Simulation summary

With DFT (r2SCAN), we obtain for the LaInF6 (2 1 0) surface [No. 225] (top layer F, then F and LaInF2) a F surface-atom displacement along the outward normal, referenced to the slab center of 1.00 Å.